First-principles data

gaseous GeMe3(StBu)⁻, doublet, anion of: (tert-butanethiolato)trimethylgermane / ωB97X-D3(BJ) (remark: the ion is at best metastable) / zero-point vibrational energy (ZPVE) 6.288 eV
water-solvated [Ag(NH₃)(OH)] complex, linear, spin multiplicity 1 / ωB97M-V/SMD//B3LYP-D4 with no outer waters / Wiberg bond order of the Ag–NH3 bond 0.29 / WBI(Ag–OH) 0.32
perovskite SrTiO3 with 1 Nb for Ti and 1 N for O in 4 formula units, lowest arrangement found, stress-free, space group P4, pseudocubic axes a ≤ b ≤ c / DFT (LDA) (remark: the same calculation in PBEsol on the r2SCAN+rVV10 structure missed its lab check) / optical dielectric constant along the a axis 6.32 / b-axis optical permittivity 6.32 / high-frequency relative permittivity parallel to the c axis 6.74
RuAl(110) slab, initially bare, with H surface coverage of 1.0 atoms per square nanometre, reaction 1/2 H2(g) → H(surface), lateral cell area of 1.00 nm² / r²SCAN+rVV10 (remark: this method missed its lab check; r2SCAN+rVV10's magnetism here may be an artefact) / avg. reaction energy, zero to current coverage -0.77 eV
initially bare Si(100), with buckled dimers (p(2×2)), after adsorbing 6.8 Br per nm², reaction Br(g) → Br(surface), 1.18 nm² cell / rev-vdW-DF2//r²SCAN+rVV10 (remark: r2SCAN+rVV10 missed its lab check on metals) / avg. reaction energy, zero to current coverage -3.48 eV
the gas-phase dissociation Y(OMe)3 → Y(OMe)2 + OCH3 / B2GP-PLYP-D3(BJ)//ωB97X-D3(BJ) (remark: not checked against measurements) / ΔE_diss(0 K) 4.72 eV
(Y, Ta):HfO₂, antipolar orthorhombic Pbca, Y/(all cations) = 12.5%, Ta/(all cations) = 12.5%, zero stress, one Hf₂₄Y₄Ta₄O₆₄ special quasirandom structure (SQS) / r²SCAN+rVV10 / volume per cation site 33.25 Å^3
first transition state in the aqueous oxidation of the Si-H bond of Si(SiH3)3-H (a cluster model of silicon) by H2O2 with F⁻, 3 further explicit waters, etchant at 1 mol/L, its parts already together, multistep oxidation; at this point: Si-F forms / B3LYP-D4/C-PCM / r(Si–H_leaving) 1.492 angstrom / abs(ν_imag) 102 cm⁻¹ / length of the forming Si–F bond 2.181 angstrom / forming bond–leaving group bond angle 81 degrees
VAl3 (I4/mmm), (211) surface, outer planes as cut: Al/V/Al/Al at depths of 0.0/0.4/0.8/1.2 Å, axes: 3.8 × 3.8 × 8.3 Å / r²SCAN+rVV10//rev-vdW-DF2 (remark: not checked against measurements) / E_surf (at mid-range chemical potentials) 2.31 J/m²
gaseous HfMe4⁺, doublet, cation of: tetramethylhafnium / ωB97X-D3(BJ) / Hirshfeld partial charge on hafnium 0.90 e / lowest sum of Hirshfeld atomic charges over one CH3 ligand -0.08 e / q_max (Hirshfeld, single CH3 ligand) 0.33 e / Hirshfeld Nα − Nβ for the Hf atom 0.17 / lowest net spin Nα − Nβ on one Me ligand (Hirshfeld partitioning) 0.01 / max Hirshfeld ρ_spin on one CH₃ ligand 0.79
the 180° domain wall on (100) in polar orthorhombic (Pca21) HfO2, with the tetragonal pattern kept and the polar layers shifted by half a cell, strained across the polar axis by 0% along a and -1.5% along b / LDA on r²SCAN+rVV10 geometries (remark: not checked against measurements) / wall energy 563.3 mJ/m² / areal energy barrier for the whole domain wall to move by one step, oxygen not leaving its cation tetrahedron 12.0 mJ/m²
pristine Ir(111), I atom (bonded to Si, and to Ir of the surface; one of 2 alike) of intact adsorbed SiH2I2, at a coverage of 0.98/nm² / PBEsol ΔSCF on r²SCAN+rVV10 geometries (remark: its lab check passed, but had no case like this; at best metastable, as a reacted form is lower) / binding energy of the I 3d5/2 photoemission line (zero at the Fermi level, calibrated using one measured line) 620.44 eV